First-principles data

tetragonal Sr2CuAl7 (P4mm) by r2SCAN+rVV10 -> mass density 3.40 g/cm³, energy relative to competing phases 7 meV/atom, cohesive energy per atom 3.71 eV atom⁻¹, DOS at the Fermi level 0.27 per eV per atom
tetragonal Cu7Be (P4/mmm), (110) surface by r²SCAN -> γ_surf 1.78 J m⁻²